Simulation summary

Compound & Symmetry & Method & Modulus of rigidity (G) [GPa] & E-modulus [GPa] \\
\hline
Cd2 S4 Si1 & I-42m & r2SCAN+rVV10 & 15 & 39 \\
Cd1 O4 Rb2 Sn1 & I-4 & r²SCAN & 13 & 35 \\
Ti2GaC MAX phase & - & r²SCAN & 119.2 & 283 \\
C1 Mn2 Zn1 & P63/mmc & r²SCAN & 98 & 239 \\
Pd1 Th2 & I4/mcm & r²SCAN & 21 & 58 \\
Ba3Au4Sn4 & Immm & r²SCAN & 18 & 49 \\
As1 Se3 Sn1 & R3m & r2SCAN+rVV10 & 18 & 46 \\
Ga1 In2 Na1 & P4/mmm & GGA-PBEsol & 15 & 40 \\